When a sheet of W2S3Se (+2% biaxial strain in its plane) is calculated with DFT (PBE), the reciprocal of the direction-averaged inverse hole effective mass is 1.877 m_e, the strain energy is 11.64 meV per atom and the mean normal membrane stress (tension positive) is 3.085 N/m.